| compound | symmetry | system | functional | remark | defect formation enthalpy ΔH$_{f}$ [eV] |
|---|---|---|---|---|---|
| Cs2Pd2CoS4 | Fmmm | neutral O interstitial, 36-atom cell, from the pure elements | DFT-PBEsol | - | -1.38 |
| ordered Ta$_{0.5}$Nb$_{1.5}$CN | P$\bar{6}$m2 | neutral V$_\text{Nb}$ (next to 3 C and 3 N), supercell size: 32 atoms, reference: pure elements | r2SCAN+SOC | - | 3.47 |
| ordered SnS$_{1.6}$Se$_{0.4}$ | P$\bar{3}$m1 | neutral S$_\text{Se}$, supercell size: 45 atoms, reference: pure elements | rVV10 | - | -0.37 |
| Cs$_{4}$Cu$_{2}$SbBi | Amm2 | neutral V$_\text{Sb}$, supercell size: 32 atoms, reference: pure elements | DFT-r2SCAN | - | 3.31 |
| Ta2Pt9Ag | P4/mmm | neutral Pt vacancy (site 2 of 4), 24-atom cell, from the pure elements | PET-MAD-S 1.6 (machine-learned potential) | - | 2.05 |
| La2Pt3InSi4 | P-4m2 | neutral Pt-on-Si antisite (site 2 of 3), 30-atom cell, from the pure elements | DFT-PBEsol | - | 1.35 |
| RuSe$_{2}$ | Pa$\bar{3}$ | neutral V$_\text{Ru}$, 24-atom cell, Se-rich growth conditions | DFT (LDA) | doubtful: it includes the strain energy of another functional's geometry | 1.18 |
| CrZrCN | R3m | neutral Zr vacancy, 28-atom cell, from the pure elements | r2SCAN+rVV10 | not the ground state; doubtful: it includes the strain energy of another functional's geometry | 6.91 |
| ordered GaAs$_{0.75}$Sb$_{0.25}$ | Pmm2 | neutral V$_\text{As}$ (site 2 of 2), supercell size: 32 atoms, reference: pure elements | DFT-PBEsol | - | 3.01 |
| ordered ZnS$_{0.5}$Se$_{0.5}$ | Pm | neutral V$_\text{S}$ (site 2 of 3), supercell size: 24 atoms, reference: pure elements | SevenNet-l3i5 (machine-learned potential) | - | 3.78 |
| BaRh$_{2}$B$_{2}$ | I4/mmm | neutral V$_\text{B}$, supercell size: 25 atoms, reference: pure elements | r2SCAN+SOC | doubtful: it includes the strain energy of another functional's geometry | 1.72 |
| RhPd$_{2}$Cu$_{5}$ | I4/mmm | neutral Rh$_\text{Pd}$, supercell size: 32 atoms, reference: pure elements | vdW-DF3-opt1 | doubtful: it includes the strain energy of another functional's geometry | 0.58 |
| Ba$_{2}$ZnAsSb | P2$_{1}$/m | neutral V$_\text{Ba}$ (3-fold site), supercell size: 30 atoms, reference: pure elements | DFT-PBEsol | doubtful: it relaxed to a cell whose proportions differ from the given one's by over 8% | 4.47 |
| Ta$_{2}$PtAl$_{3}$ | R$\bar{3}$m | neutral N$_\text{i}$, supercell size: 24 atoms, reference: pure elements | DFT-PBEsol | - | 0.31 |
| Sn2Se3 | R-3m | neutral Sn vacancy, 35-atom cell, Sn-rich | HSE06+D3(BJ) | doubtful: it includes the strain energy of another functional's geometry | 1.40 |
| Sr$_{2}$AgGeSi$_{2}$ | Fmmm | neutral O$_\text{i}$, supercell size: 24 atoms, reference: pure elements | MACE-MPA-0 (machine-learned potential) | - | -3.73 |